DFT results

DFT-r2SCAN run on Zn on Ga's site with added H near the interface of Al2O3 on cation-terminated In0.5Ga0.5As(001), 3.4 Å inside In₀.₅Ga₀.₅As from interface 1, the cation-terminated top In₀.₅Ga₀.₅As (001) surface capped by Al₂O₃ (remark: one site in one model; this method missed its lab check) finished: length of the As-H bond, charge 0 = 1.520 Å, harmonic wavenumber of the As-H stretching vibration for charge state 0 = 2106 1/cm, As-H stretching-mode wavenumber including anharmonicity, charge state 0 = 2048 1/cm, harmonic ω(As-D) at charge state 0 = 1500 1/cm, As-D local vibrational mode (LVM) frequency with anharmonic correction, charge state 0 = 1468 1/cm